{"compound": "wurtzite AlN with Mg on 8.33% of the cation sites and Hf on 8.33% of the cation sites", "system": "(0001) film at -1% biaxial strain, one quasi-random Al40Mg4Hf4N48 cell", "method": "PBEsol", "remark": "the same calculation in r2SCAN+rVV10 missed its lab check", "electromechanical coupling kt² [%]": 9.2}
{"compound": "wurtzite AlN with Zn on 8.33% of the cation sites and Zr on 8.33% of the cation sites", "system": "(0001) film at +2% biaxial strain, one quasi-random Al40Zn4Zr4N48 cell", "method": "r2SCAN+rVV10", "remark": "this method missed its lab check", "electromechanical coupling kt² [%]": 14.5}
{"compound": "wurtzite GaN with 41.7% Sc on the cation sublattice", "system": "(0001) growth plane, +3% biaxial strain, disorder represented by a single quasi-random Ga28Sc20N48 supercell", "method": "r2SCAN", "remark": "not checked against measurements", "electromechanical coupling kt² [%]": 32.1}
{"compound": "wurtzite AlN doped with Mg on 12.5% of cation sites and charge-compensated by vacancies on 4.17% of the N sites", "system": "unstressed, disorder represented by a single Al42Mg6N46 quasirandom cell", "method": "LDA", "remark": "the same calculation in r2SCAN+rVV10 missed its lab check", "electromechanical coupling kt² [%]": 11.4}